When BaAuBi3 (Pmn2_1, #31) is calculated with r2SCAN+rVV10, the Bi 6p PDOS per atom integrated over occupied states is 3.5 and the occupied Bi 6p band centre relative to E_F is -2.65 eV.

When VF3 (P21/c) is calculated with r2SCAN+U, the V 3d PDOS per atom integrated over occupied states is 2.9, the occupied V 3d band centre relative to the VBM is -2.69 eV, the F 2p PDOS per atom integrated over occupied states is 5.6 and the occupied F 2p band centre relative to the VBM is -5.23 eV.

We ran r2SCAN on Sr2Pd4Zn3Ge (P-4m2, #115) and found that its Ge 4p PDOS per atom integrated over occupied states is 3.3 and its occupied Ge 4p band centre relative to E_F is -2.97 eV.

We ran r2SCAN+rVV10 on NaAgHgCl4 (Imma) and found that its Ag 4d PDOS per atom integrated over occupied states is 9.9, its occupied Ag 4d band centre relative to the VBM is -1.86 eV, its Hg 5d PDOS per atom integrated over occupied states is 10, its occupied Hg 5d band centre relative to the VBM is -6.11 eV, its Cl 3p PDOS per atom integrated over occupied states is 5.6 and its occupied Cl 3p band centre relative to the VBM is -2.62 eV.

When C10H11NO8Zn (P2_1, #4) is calculated with r2SCAN+rVV10, the C 2p PDOS per atom integrated over occupied states is 2.5, the occupied C 2p band centre relative to the VBM is -5.34 eV, the O 2p PDOS per atom integrated over occupied states is 4.8 and the occupied O 2p band centre relative to the VBM is -4.10 eV.

When LiCaBrCl2 (P2_1/m, #11) is calculated with r2SCAN+rVV10, the Br 4p PDOS per atom integrated over occupied states is 5.7, the occupied Br 4p band centre relative to the VBM is -1.07 eV, the Cl 3p PDOS per atom integrated over occupied states is 5.8 and the occupied Cl 3p band centre relative to the VBM is -1.46 eV.

When Na2ThNpN4 (P2/m) is calculated with r2SCAN, the Np 5f PDOS per atom integrated over occupied states is 3.8, the occupied Np 5f band centre relative to the VBM is -1.27 eV, the N 2p PDOS per atom integrated over occupied states is 3.9 and the occupied N 2p band centre relative to the VBM is -2.05 eV.

When CsAgInF6 (Imma, #74) is calculated with r2SCAN, the In 5p PDOS per atom integrated over occupied states is 0.5, the occupied In 5p band centre relative to the VBM is -4.02 eV, the F 2p PDOS per atom integrated over occupied states is 5.6 and the occupied F 2p band centre relative to the VBM is -3.01 eV.

We ran r2SCAN+rVV10 on Cs4PbSn3Cl12 (Im-3m) and found that its Cs 5p PDOS per atom integrated over occupied states is 6.0, its occupied Cs 5p band centre relative to the VBM is -9.37 eV, its Pb 6s PDOS per atom integrated over occupied states is 1.9, its occupied Pb 6s band centre relative to the VBM is -8.05 eV, its Pb 6p PDOS per atom integrated over occupied states is 1.4 and its Sn 5s PDOS per atom integrated over occupied states is 1.9.

When SrPd4Ga8 (I4/mmm, #139) is calculated with r2SCAN, the Pd 4d PDOS per atom integrated over occupied states is 9.3, the occupied Pd 4d band centre relative to E_F is -3.74 eV, the Ga 4s PDOS per atom integrated over occupied states is 1.1, the occupied Ga 4s band centre relative to E_F is -6.65 eV, the Ga 4p PDOS per atom integrated over occupied states is 2.1 and the occupied Ga 4p band centre relative to E_F is -3.90 eV.

When CaZnGa (C2/m, #12) is calculated with r2SCAN, the Zn 3d PDOS per atom integrated over occupied states is 10, the occupied Zn 3d band centre relative to E_F is -7.33 eV, the Ga 4s PDOS per atom integrated over occupied states is 1.5, the occupied Ga 4s band centre relative to E_F is -6.24 eV, the Ga 4p PDOS per atom integrated over occupied states is 3.2 and the occupied Ga 4p band centre relative to E_F is -2.16 eV.

We ran r2SCAN on CoNiRh4Ga2 (P4/mmm, #123) and found that its Co 3d PDOS per atom integrated over occupied states is 7.6, its occupied Co 3d band centre relative to E_F is -2.16 eV, its Ni 3d PDOS per atom integrated over occupied states is 8.6, its occupied Ni 3d band centre relative to E_F is -2.58 eV, its Rh 4d PDOS per atom integrated over occupied states is 8.4 and its occupied Rh 4d band centre relative to E_F is -2.75 eV.